compound & case & theory & remark & energy of the heaped or upright form relative to the flat-lying form [eV] \\
\hline
Fe_n cluster (n = 3) on a clean wurtzite ZnO(10-10) slab & non-reacted adsorption configuration & DFT-PBEsol & the same calculation in r2SCAN+rVV10 missed its lab check; rests on an intact structure that is metastable against reacting with the surface & 1.04 \\
Cu(111)-supported Fe5 cluster & non-reacted adsorption configuration & r2SCAN+rVV10 & this method missed its lab check & 0.00 \\
cluster of 2 antimony atoms on a (0001)-oriented 4H-SiC substrate passivated with one H per uppermost Si atom & non-reacted adsorption configuration & r2SCAN+rVV10 & this method missed its lab check & 0.03 \\
a 5-atom Mg cluster on Ta(110) & unreacted with the surface & r2SCAN+rVV10 & this method missed its lab check & 1.09 \\
In_3 cluster on the clean NiAl(110) surface & non-reacted adsorption configuration & r2SCAN+rVV10 & this method missed its lab check & 0.82 \\
Ta4 cluster adsorbed on monolayer MoTe$_2$ & non-reacted adsorption configuration & r2SCAN+rVV10 & this method missed its lab check; the flat form isn't level & -0.91 \\
Ru(0001)-supported Mg4 cluster & non-reacted adsorption configuration & DFT-PBEsol & the same calculation in r2SCAN+rVV10 missed its lab check & 1.59 \\
tin cluster (n = 4) on a bare WC(0001) substrate with an tungsten-terminated surface & non-reacted adsorption configuration & r2SCAN+rVV10 & this method missed its lab check; a larger cell may hold a lower, longer shape & 1.63 \\
4-atom Ag nanocluster on W(110) with O occupying threefold hollows in a (2×1) superstructure at 50% of a monolayer & non-reacted adsorption configuration & r2SCAN+rVV10 & this method missed its lab check; a larger cell may hold a lower, longer shape & -0.18 \\
Ag(111)-supported Zn4 cluster & non-reacted adsorption configuration & r2SCAN+rVV10 & this method missed its lab check & 0.39 \\
Pd_3 on β-Si$_3$N$_4$(10-10) (4.5 NH$_2$ nm⁻² and 4.5 NH nm⁻²) & non-reacted adsorption configuration & DFT-PBEsol & the same calculation in r2SCAN+rVV10 missed its lab check; may include a change of the surface itself; the flat form isn't level & -0.12 \\
Pt(111)-supported Sb5 cluster & non-reacted adsorption configuration & DFT-PBEsol & the same calculation in r2SCAN+rVV10 missed its lab check; a larger cell may hold a lower, longer shape & 2.34 \\
Bi_3 cluster on the clean ZrN(100) surface & non-reacted adsorption configuration & DFT-PBEsol & the same calculation in r2SCAN+rVV10 missed its lab check; the program warned about an electronic state & 1.12 \\
Bi_5 cluster on the clean GaAs(110) surface & non-reacted adsorption configuration & rev-vdW-DF2 & the same calculation in r2SCAN+rVV10 missed its lab check; the flat form isn't level & -0.17 \\
5-atom Ag nanocluster on Mo(110) with O occupying threefold hollows in a (2×1) superstructure at 50% of a monolayer & non-reacted adsorption configuration & DFT-PBEsol & the same calculation in r2SCAN+rVV10 missed its lab check; a larger cell may hold a lower, longer shape; the flat form isn't level & -0.12 \\
3-atom Sb cluster adsorbed on H-passivated Si(100)-2×1, one H bonded to every dimer atom & non-reacted adsorption configuration & rev-vdW-DF2 & the same calculation in r2SCAN+rVV10 missed its lab check; rests on an intact structure that is metastable against reacting with the surface; the flat form isn't level & -0.05 \\
a 5-atom Fe cluster on bare TiC(100) & unreacted with the surface & RPBE & the same calculation in r2SCAN+rVV10 missed its lab check; its magnetic state differs between methods & -0.59 \\
3-atom Mn cluster on α-cristobalite SiO$_2$(101) with 4.9 F per 100 Å² & non-reacted adsorption configuration & rev-vdW-DF2 & the same calculation in r2SCAN+rVV10 missed its lab check; the flat form isn't level & -0.90 \\